Calculated properties

compound	system	theory	remark	result
N vacancy near the interface of Si3N4 on the polar faces of Al0.25Ga0.75N	4.0 Å into the amorphous Si3N4 from interface 2, the N face, (000-1), of Al0.25Ga0.75N against Si3N4, at a site bonded to 3 Si	HSE	one site in one model; the defect moves or rebonds away from this site; this method missed its lab check	transition level above valence band of Al0.25Ga0.75N (+1/-1) 3.40 eV; transition level below conduction band of Al0.25Ga0.75N (+1/-1) 0.33 eV; transition level above valence band of amorphous Si3N4 (+1/-1) 2.75 eV; transition level below conduction band of amorphous Si3N4 (+1/-1) 1.70 eV
an O vacancy near the interface of Al2O3 on Al0.25Ga0.75N(0001)	2.9 Å into the amorphous Al2O3 from interface 2, the N face, (000-1), of Al0.25Ga0.75N against Al2O3, at a site bonded to 3 Al	TASK	one site in one model; includes a wider rearrangement of the stack; a lower structure may be missing; the same calculation in HSE06 missed its lab check	transition level above valence band of Al0.25Ga0.75N (+2/0) 1.61 eV